Task: estimate the r2SCAN meta-GGA result for MoRhPt (Imm2).
Answer: EFG asymmetry parameter η at the Mo site 0.06

Task: estimate the r²SCAN with HSE06 band edges result for the C_O defect in Tm6UO12 (#148) (site 18f at 0.03 0.2 0.89) (remark: further charges may be stable).
Answer: full width at half maximum of the emission band at room temperature for hole capture at charge +3 0.68 eV

Task: estimate the r²SCAN with spin–orbit coupling result for Sc2Fe3Cu (#194).
Answer: orbital moment μ_L of Fe for spins parallel to the c axis 0.054 μB and orbital moment per Fe atom (M ∥ a) 0.045 μB

Task: estimate the r²SCAN with spin–orbit coupling result for Mn2GaAl (#47).
Answer: MAE/V 0.051 MJ/m³ and magnetocrystalline anisotropy (MCA) 0.0088 meV per magnetic atom

Q: What does r²SCAN+rVV10 give for CuAuGa2Te4 (#82)?
A: The magnitude of C_Q(Au) is 10.3 MHz and the max. NQR freq. (Au) is 5.13 MHz.

Q: What does r2SCAN meta-GGA give for MgIrO4 (#14)?
A: The magnitude of C_Q(Ir) is 636 MHz and the max. NQR freq. (Ir) is 318 MHz.

Task: estimate the r2SCAN meta-GGA result for Y3PdAu2In3 (#189).
Answer: EFG V_zz (Au) 24.2 ×10²¹ V/m², EFG asymmetry parameter η at the Au site 0.00, magnitude of C_Q(Au) 319 MHz and max. NQR freq. (Au) 160 MHz

Q: What does r2SCAN meta-GGA give for the Mössbauer signal from 197Au nuclei in Li2Au (#62)?
A: The gold quadrupole splitting Δ is 1.25 mm/s, the EFG V_zz (Au) is 10.2 ×10²¹ V/m² and the EFG asymmetry parameter η at the Au site is 0.99.

Task: estimate the r²SCAN with spin–orbit coupling result for Fe5Pt (#65).
Answer: magnetocrystalline anisotropy (MCA) 0.049 meV per magnetic atom and magnetocrystalline anisotropy field μ₀H_A 0.57 T

Q: What does r²SCAN+U give for NiSO4·H2O (C2/c) (at 300 K)?
A: The grain-interior phonon thermal conductivity parallel to a at 100 nm grain size is 5.4 W m⁻¹ K⁻¹, the single-grain lattice thermal conductivity κ_l (b axis, 100 nm grain) is 4.4 W m⁻¹ K⁻¹ and the lattice thermal conductivity along the c axis within a single 100 nm grain is 4.2 W m⁻¹ K⁻¹.

Task: estimate the r²SCAN+rVV10 result for Tl4Ce3InSe8 (#166).
Answer: occupation n_4f per Ce atom 1.2 and cerium 4f band centre (filled states only, Fermi level at zero) -0.28 eV

Q: What does r²SCAN with HSE06 band edges give for Sn on Bi's site in Bi2W2O9 (Pbcn) (in the growth that favours it most)?
A: The formation energy (E_F = E_g/2) is 0.65 eV.